First-principles data

a-InZnO (In:Zn = 5:1), O atom (bonded to 3 In and 1 Zn; 3.12 Å from the defect) at an O vacancy holding two H (charge +2; as one H on metal and a hydroxyl; the missing O was bonded to 4 In and 1 Zn; nearest metals Zn at 2.0 Å, In at 2.3 Å, In at 2.6 Å, In at 2.7 Å and In at 2.8 Å) | DFT (r2SCAN) (remark: not checked against measurements; a learned potential made the glass; without the cell's charged background, about 0.2 eV higher per unit of positive charge; with the core hole its sign may differ) | initial-state contribution to the O 1s binding energy shift from the average over O atoms in the defect-free film 0.32 eV | initial-state contribution to the O 1s binding energy shift, referenced to the same atom with no defect present 0.07 eV
breakdown of Hf(NH)Cl3 already adsorbed on Hf/N-terminated HfN(100) into HfCl3* and NH* | r2SCAN+rVV10//rev-vdW-DF2 (remark: this method puts whole depositions too far uphill; the program warned about an electronic state) | ΔE of reaction with adsorbates at infinite separation 2.22 eV
first transition state in the aqueous cleavage of the Si-O bond of Si(OSiH3)(OH)2-OSiH3 (a cluster model of SiO2) by water (helped by H2PO4⁻), 3 further explicit waters, etchant at 1 mol/L, associative path; at this point: Si-O forms | ωB97M-V/SMD//B3LYP-D4 | Wiberg bond index of the Si–O bond to the leaving group 0.67 | IAO net charge q(Si) of the central atom 1.90 e | IAO-derived partial atomic charge on the O being displaced -1.00 e | Wiberg bond order of the Si–O bond being formed 0.17
clean Mo(110) surface, C atom (bonded to 2 H and 2 C) of intact adsorbed EtCOOH, coverage 0.89 per nm² | r2SCAN+rVV10 | minimum C–H bond length 1.09 Å | maximum C–H bond length 1.10 Å | shortest C–C bond length 1.50 Å | largest bond length d(C–C) 1.52 Å | height along the surface normal, measured from the adsorbate-free slab's topmost heavy atom 3.4 Å
one Au atom on free-standing pristine monolayer InSe, where it lands | r2SCAN+rVV10 | Bader charge on the Au atom -0.06 e | μ_Au (Hirshfeld) 0.45 Bohr magnetons | total spin moment of the cell 1 Bohr magnetons | shortest Au-Se distance 2.79 Å
amorphous In-Ga-Zn oxide (In:Ga:Zn = 3:2:1), In atom (bonded to 6 O at 2.13 to 2.26 Å), defect-free, quenched sample 2 | r2SCAN with semicore states (remark: such values missed their lab check, which had only other elements; a learned potential made the glass) | ¹¹⁵In quadrupolar coupling constant C_Q -78 MHz
wurtzite AlN with Mg and Zr substituting for 25% and 25% of all cations, respectively, and successively filling neighboring (0001) planes, stress-free, Al24Mg12Zr12N48 cell, single domain | DFT (LDA) (remark: not checked against measurements) | second-order elastic constant C11 266 GPa | second-order elastic constant C12 115 GPa | second-order elastic constant C13 124 GPa | second-order elastic constant C33 222 GPa | second-order elastic constant C44 58 GPa
single Al atom on freestanding GaSe monolayer with one Se vacancy in the top Se layer | RPBE on r2SCAN+rVV10 geometries (remark: the same calculation in r2SCAN+rVV10 missed its lab check; may not be converged) | ΔETS for atom permeation, referenced to the gas-phase atom -0.21 eV | ETS for penetration vs. adatom on the pristine sheet 0.36 eV
a-In–Ga–Zn–O with cation ratio In:Ga:Zn = 4:1:1, O atom (bonded to 4 In; 2.44 Å from the defect) at an O vacancy holding two H (charge 0; as two H on metals; the missing O was bonded to 3 In and 1 Ga; nearest metals In at 2.2 Å, In at 2.2 Å, In at 2.2 Å, Ga at 2.3 Å and In at 3.1 Å) | HSE06 on r2SCAN geometries (remark: such values missed their lab check; a learned potential made the glass) | NQCC C_Q for ¹⁷O 2.25 MHz
hydroxylated (101) face of α-cristobalite SiO2 with 4.9 OH nm⁻² present as single silanols, gain peak (mostly the antisymmetric deformation of CH3 bonded to Si) in the infrared difference spectrum (after less before, reacting groups only, field normal to the surface, 20 cm-1 line width) of the step O-H* + SiMe3Cl → O-SiMe2Cl* + CH4, 1.6 nm² cell | r2SCAN+rVV10 (remark: not checked against measurements; the product may have lower forms) | height-matched single-line IR intensity gained per simulation cell 7.5 km/mol
amorphous AlOF model, reaction Al(C2H5)* + 2 F* → Al vacancy + AlF2(C2H5)(g) at a top Al atom (originally bonded to 4 F and 2 O), in a rebuilt form of the surface, 1.39 nm² cell | rev-vdW-DF2//r2SCAN+rVV10 (remark: not checked against measurements; one site of one small amorphous model) | energy required for desorption of the etch product 4.31 eV
gas-phase formation of F⁻ and BF(NH3) from the loosely held adduct BF2(NH3)⁻ | ωB97M-V//ωB97X-D3(BJ) (remark: not checked against measurements; a ligand is only loosely held, with no true bond) | D(0 K) 2.87 eV
the reaction Ru(CH2CHCH2)* + O* → Ru(CH2CCH2)* + OH* on Ru(0001) | harmonic transition-state theory on optB88-vdW//rev-vdW-DF2 (remark: the same calculation in rev-vdW-DF2 missed its lab check on barriers) | log10(kf/s⁻¹) at 200 °C, per site at unit coverages -6.5 | log10(kf/s⁻¹) at 300 °C, per site at unit coverages -3.2 | log10(kf/s⁻¹) at 400 °C, per site at unit coverages -0.9 | log₁₀(k_−1/s⁻¹), reverse step, per site with θ = 1 for each reacting adsorbate, T = 300 °C 3.5
[Cu(C3H4N2)(H2O)3]+ (solvent: water), roughly seesaw, singlet, ligand bound by 1 ring N, protonated at ring N; ligand, in any protonation state: pyrazole | ωB97M-V/SMD//B3LYP-D4 with no outer waters | highest occupied orbital eigenvalue εH -8.562 eV | E_LUMO (possibly a diffuse state) 0.515 eV | gas-to-solution transfer energy (continuum solvent model) -252.0 kJ/mol | μ about the COM 6.27 D
free-standing (100) slab of antipolar orthorhombic (Pbca) HfO2 with 6 cation layers, indexed on a 10.0 × 5.2 × 5.0 Å cell, with 2 H2O taken up on each face per 26 Å² cell | HSE06 on r2SCAN+rVV10 geometries (remark: the same calculation in r2SCAN+rVV10 missed its lab check) | γ_surf (mean of both faces, relative to the crystal and free H2O at 0 K) -0.04 J/m^2 | energy of adsorption on the initially bare film, per H2O (negative when energetically favoured) -1.631 eV
[Cd(C6H4O2)(H2O)3](aq), distorted square pyramidal, singlet, ligand bound by 2 phenolic O; ligand, in any protonation state: catecholate | ωB97M-V/SMD//B3LYP-D4 with no outer waters | Wiberg bond order from Cd to the ligand's phenolic O 0.18 | cadmium–water Wiberg bond order (WBO) 0.10
a-Si3N4 with an areal density of 4.3 per nm² for NH2 and 4.3 per nm² for NH, reaction Hthd → thd* + H* (by O-H scission, opening one of the surface's Si-N bonds; Hthd = 2,2,6,6-tetramethyl-3,5-heptanedione (enol)), 2.33 nm² cell | r2SCAN+rVV10 (remark: this method missed its lab check on barriers; its edge-sharing tetrahedra may be unusually reactive; one patch of a glass that a learned potential made; the slab has a lower form) | activation barrier from the adsorbed state 0.50 eV | transition-state energy referenced to the reactants at infinite separation -0.36 eV
reaction Ir(MeCp)* + O* → Ir(cyclo[C(CH2)CHCHCHCH])* + OH* on Ir(111) | harmonic transition-state theory on rev-vdW-DF2 (remark: this method missed its lab check on barriers; the barrier may be too low, as DFT didn't follow the whole path) | log10(kf/s⁻¹) at 200 °C, per site at unit coverages -0.4 | log10(kf/s⁻¹) at 300 °C, per site at unit coverages 1.8 | log10(kf/s⁻¹) at 400 °C, per site at unit coverages 3.4 | log₁₀(k_−1/s⁻¹), reverse step, per site with θ = 1 for each reacting adsorbate, T = 300 °C 5.9
HfO4Zr (space group #7), W–vacancy complex (W_Hf–Vac_Hf), an ordered alloy, in its lowest form at each charge | DD-r2SCAN (remark: not checked against measurements) | lowest principal value of the force dipole tensor at defect charge q = -2, Fermi level at the top of the valence band (positive when it dilates the crystal) 0.5 eV | second-largest principal value of the elastic dipole tensor Pij at q = -2 with the Fermi level at the valence band edge (positive sign for expansion) 6.7 eV | largest elastic dipole eigenvalue at charge -2, Fermi energy at the valence-band maximum (positive if the lattice expands) 7.8 eV
gas-phase reaction CoCp(chd) → Co(chd) + Cp, chd: 1,3-cyclohexadiene | PBE0-D3(BJ) | shortest Co-C bond length to the leaving ligand in the reactant 2.034 Å | maximum Co-C distance to the leaving ligand in the reactant 2.098 Å | summed Wiberg-Mayer bond order to the departing ligand 1.20 | Bader charge of the leaving ligand in the reactant -0.32 e | De (frozen fragment geometries) 468 kJ/mol
pseudomorphic Pd on Al(110) | r2SCAN+rVV10 (remark: this method missed its lab check on wetting) | first-layer binding energy per atom with respect to isolated gas-phase atoms (positive if bound) 5.72 eV | energy per film atom to move the first monolayer from on top of the substrate to just below its top layer -0.10 eV
SiCl4 adsorbed on AlN(10-10), with one F on each top Al and one H on each top N, coverage 1.08 per nm², intact | r2SCAN+rVV10 (remark: not checked against measurements) | adsorption energy, defined as E(adsorbate/surface) − E(surface) − E(free adsorbate) -0.47 eV
V_O + H near the interface of a-HfO2 on a-In3GaZn2O8, 0.5 Å into the amorphous In3GaZn2O8 from interface 1 | hybrid DFT (HSE06) (remark: one site in one model; the passivant doesn't stay bonded at the defect) | net spin polarization N↑ − N↓ in charge state +2 1 Bohr magnetons | closest-neighbor bond length of the H atom, to O, charge state +2 0.974 Å | net atomic charge on the H atom from IAO population analysis, charge state +2 0.36 e | maximum on-site spin moment from Hirshfeld partitioning, on Ga, charge state +2 0.30 Bohr magnetons
reactant complex for gas-phase oxidative addition of NH3 to Ru(CO)4 to give RuH(NH2)(CO)4, singlet | ωB97M-V//ωB97X-D3(BJ) (remark: not checked against measurements) | enthalpy relative to the separated reactants at 298 K -93.2 kJ/mol